Calculations on Al5Co4Mo (P4/mmm, no. 123) ((001) biaxial strain, ε = -2.4%) with r2SCAN meta-GGA yield an average DOS within approximately ±0.2 eV of the Fermi level of 0.457 states/eV per atom and an average in-plane normal stress (+ tensile, − compressive) of -4.327 GPa. Calculations on CuNiPdSn (Pmmm, no. 47) with MACE-MPA-0 (machine-learned potential) (remark: without LO-TO splitting) yield a highest phonon wavenumber at q = 0 (without LO–TO splitting) of 205 1/cm. With revTPSS, we obtain for ordered K2CuAs0.5Sb0.5 (Amm2, no. 38) (uniaxial strain ε = -3% along [100]) an electron band mass of 0.38 m_0. Calculations on NiTi8 (I4/mmm, no. 139) (under an applied pressure of 12 GPa) with DFT-LDA yield an average DOS within approximately ±0.2 eV of the Fermi level of 1.618 states/eV per atom. With PET-MAD-S 1.6 (machine-learned potential), we obtain for B4TaW2 (Immm, no. 71) (sheared by +2.25% between the [100] and [010] axes) an E(ε) − E(0) of 3.807 meV/atom and a shear stress τ of 5.483 GPa. With DFT (PBEsol), we obtain for CN5Nb3Ti3 (P3m1, no. 156) (keeping the Ti3Cr3CN5 lattice) an average DOS within approximately ±0.4 eV of the Fermi level of 0.376 states/eV per atom. With MS2, we obtain for 4H-silicon carbide (P63mc, no. 186) (sheared by +3% between the [1-100] and [11-20] axes) an electron band mass of 0.35 m_0. As measured, unstrained SiC (4H, P63mc) has an electron mass of 0.36 m_e (300 K). With SevenNet-l3i5 (machine-learned potential), we obtain for FeV6W (Amm2, no. 38) ((001) biaxial strain, ε = +1%) a volume of 13 Å^3/atom.